Nb2GaC MAX phase (P63/mmc) by rVV10 → formation enthalpy -0.52 eV atom⁻¹
Ga3B2P5 (#160) by DFT (PBEsol) → formation enthalpy -0.19 eV atom⁻¹